DFT results

At the r2SCAN meta-GGA level, Al on Ti's site in a stack of amorphous HfO2 between TiN(001) electrodes (in the electrode's outer plane at interface 1, at a site bonded to 5 N + 1 O, 8.6×10¹³ per cm²) (remark: one site in one model; not checked against measurements) shows a formation enthalpy at the electrode's Fermi energy, relative to fcc Al and hcp Ti metals of 1.54 eV.